r²SCAN gives ordered LaPd₂In₀.₅Al₁.₅ in P4̄m2 an intraband plasma frequency of 4.22 eV, a root mean square (RMS) electron velocity on the Fermi surface of 4.57 ×10⁵ m/s, a ρ·λ of 13.8 ×10⁻¹⁶ Ω m², a lowest plasma frequency ω_p of 2.76 eV, a highest plasma frequency ω_p in any direction of 4.79 eV and a ρ × λ (best axis) of 10.6 ×10⁻¹⁶ Ω m².

r²SCAN predicts that Al1 Cu1 Ir1 Sc1 in F4̄3m has an intraband plasma frequency of 5.66 eV, a root mean square (RMS) electron velocity on the Fermi surface of 5.79 ×10⁵ m/s and a ρ·λ of 9.61 ×10⁻¹⁶ Ω m².

r²SCAN predicts that Hf2 Ir2 Sn1 in P4/mbm has an intraband plasma frequency of 2.74 eV, a root mean square (RMS) electron velocity on the Fermi surface of 6.26 ×10⁵ m/s, a ρ·λ of 43.4 ×10⁻¹⁶ Ω m², a lowest plasma frequency ω_p of 2.44 eV, a highest plasma frequency ω_p in any direction of 2.87 eV and a ρ × λ (best axis) of 39.2 ×10⁻¹⁶ Ω m².

r²SCAN predicts that Eu1 Mn1 O1 Te2 in C2/m has an intraband plasma frequency of 1.74 eV, a root mean square (RMS) electron velocity on the Fermi surface of 1.67 ×10⁵ m/s, a ρ·λ of 36.8 ×10⁻¹⁶ Ω m², a lowest plasma frequency ω_p of 1.34 eV, a highest plasma frequency ω_p in any direction of 2.09 eV and a ρ × λ (best axis) of 29.6 ×10⁻¹⁶ Ω m².

r²SCAN gives Fe2 Sc1 Ta1 in Fm3̄m an intraband plasma frequency of 3.47 eV, a root mean square (RMS) electron velocity on the Fermi surface of 4.26 ×10⁵ m/s and a ρ·λ of 18.7 ×10⁻¹⁶ Ω m².

r²SCAN predicts that Cu1 Fe1 Rh4 in P4/mmm has an intraband plasma frequency of 4.13 eV, a root mean square (RMS) electron velocity on the Fermi surface of 2.55 ×10⁵ m/s, a ρ·λ of 8.22 ×10⁻¹⁶ Ω m², a lowest plasma frequency ω_p of 3.31 eV, a highest plasma frequency ω_p in any direction of 4.49 eV and a ρ × λ (best axis) of 7.36 ×10⁻¹⁶ Ω m².

r²SCAN predicts that Fe1 Mn1 Zn2 in Cmmm has an intraband plasma frequency of 5.76 eV, a root mean square (RMS) electron velocity on the Fermi surface of 5.54 ×10⁵ m/s, a ρ·λ of 10.8 ×10⁻¹⁶ Ω m², a lowest plasma frequency ω_p of 5.27 eV, a highest plasma frequency ω_p in any direction of 6.47 eV and a ρ × λ (best axis) of 10.1 ×10⁻¹⁶ Ω m².

r²SCAN predicts that Co1 Ge2 Pt1 in P2₁/m has an intraband plasma frequency of 3.60 eV, a root mean square (RMS) electron velocity on the Fermi surface of 6.25 ×10⁵ m/s, a ρ·λ of 25.0 ×10⁻¹⁶ Ω m², a lowest plasma frequency ω_p of 2.34 eV, a highest plasma frequency ω_p in any direction of 4.98 eV and a ρ × λ (best axis) of 13.4 ×10⁻¹⁶ Ω m².

r²SCAN predicts that CrNi7 in P-6m2 has an intraband plasma frequency of 3.77 eV, a root mean square (RMS) electron velocity on the Fermi surface of 2.14 ×10⁵ m/s, a ρ·λ of 8.59 ×10⁻¹⁶ Ω m², a lowest plasma frequency ω_p of 3.29 eV, a highest plasma frequency ω_p in any direction of 3.99 eV and a ρ × λ (best axis) of 7.99 ×10⁻¹⁶ Ω m².

r²SCAN gives Y5Mg4Ga in P4/mmm an intraband plasma frequency of 2.67 eV, a root mean square (RMS) electron velocity on the Fermi surface of 3.28 ×10⁵ m/s, a ρ·λ of 25.0 ×10⁻¹⁶ Ω m², a lowest plasma frequency ω_p of 2.21 eV, a highest plasma frequency ω_p in any direction of 2.88 eV and a ρ × λ (best axis) of 21.3 ×10⁻¹⁶ Ω m².

r²SCAN predicts that Hf1 Pt2 Y1 in P2₁/m has an intraband plasma frequency of 3.58 eV, a root mean square (RMS) electron velocity on the Fermi surface of 4.94 ×10⁵ m/s, a ρ·λ of 19.8 ×10⁻¹⁶ Ω m², a lowest plasma frequency ω_p of 2.87 eV, a highest plasma frequency ω_p in any direction of 4.01 eV and a ρ × λ (best axis) of 15.7 ×10⁻¹⁶ Ω m².

r²SCAN gives In1 Ir2 Ni1 Zn2 Zr3 in Amm2 an intraband plasma frequency of 3.09 eV, a root mean square (RMS) electron velocity on the Fermi surface of 3.32 ×10⁵ m/s, a ρ·λ of 18.9 ×10⁻¹⁶ Ω m², a lowest plasma frequency ω_p of 2.47 eV, a highest plasma frequency ω_p in any direction of 4.04 eV and a ρ × λ (best axis) of 12.1 ×10⁻¹⁶ Ω m².